First-principles data

- CH3I adsorbed on the bare (111) facet of Cu, not dissociated, surface concentration 1.14E14 cm-2: rev-vdW-DF2 shortest I-Cu bond length between adsorbate and surface 2.81 Å